{"compound": "extra O atom at an interstitial site near the amorphous SiO2/amorphous InGaZnO4 interface", "system": "3.0 Å into the amorphous InGaZnO4 from interface 2, bonded to 1 In + 1 O at charge +1, bonded to 3 In at charge -2", "method": "HISS", "remark": "one site in one model; includes a wider rearrangement of the stack; the same calculation in HSE06 missed its lab check", "thermodynamic charge-state transition energy (+1/0) measured from the valence band top of amorphous InGaZnO4 [eV]": 2.00}